Computed values

- bare Si(100), with buckled dimers (p(2×2)), surface Si atom (bonded to H and 3 Si; 0.5 Å below the adsorbate-free surface's top heavy atom) beside intact adsorbed SiH3(NiPr2), coverage 0.85 per nm²: PBEsol ΔSCF on r2SCAN+rVV10 geometries (remark: its lab check passed, but had no case like this; at best metastable, as a reacted form is lower) core-level Si 2p3/2 binding energy (from the vacuum level of the adsorbate-free surface, calibrated to one measured line) 104.85 eV, core-level Si 2p3/2 binding-energy shift (relative to the substrate's own line) 0.51 eV